Calculated properties

With DFT (r2SCAN), we obtain for Fe₂Ni₃Pt₃ (R-3m) a formation energy of -0.22 eV/atom.
With r2SCAN+rVV10, we obtain for TaMoS4 (Pm) a formation energy of -1.09 eV/atom.